Calculated properties

compound & space group & functional & result \\
\hline
Ag2SrNa2Sb2 & R-3m & r2SCAN+rVV10 & E(VB) − E(VB−1) 0.00 eV \\
Zn3Sc3O & Fd-3m & DFT-r2SCAN & dip position in the reflection spectrum 410 nm; reflectance at the dip minimum 36 % \\
InCa3N3 & P21/c & DFT-r2SCAN & volume 16.6 Å3/atom \\
AlCu2La2 & Immm & DFT-r2SCAN & single-crystal elastic constant C11 99.3 GPa; single-crystal elastic constant C12 52.8 GPa; single-crystal elastic constant C13 64.8 GPa; single-crystal elastic constant C22 62.1 GPa; single-crystal elastic constant C23 40.0 GPa; single-crystal elastic constant C33 67.9 GPa \\
MoVTi2 & F-43m & DFT-r2SCAN & L* (CIELAB colour) 79; a* 0.00; colour coordinate b* 3; C*ab 3 \\
Ba4InO & Cmcm & r2SCAN+rVV10 & computed VBM–CBM gap 0.00 eV \\
Au6Ag6Ca & Immm & DFT-r2SCAN & reflectivity at 450 nm 50 %; reflectivity at 550 nm 73 %; reflectivity at 633 nm 81 %; reflectivity at 650 nm 81 % \\
Ir3MgSc4 & R-3m & DFT-r2SCAN & single-crystal elastic constant C11 226 GPa; single-crystal elastic constant C12 101 GPa; single-crystal elastic constant C13 88.4 GPa; single-crystal elastic constant C33 223 GPa; single-crystal elastic constant C44 64.0 GPa; single-crystal elastic constant C14 -7.9 GPa \\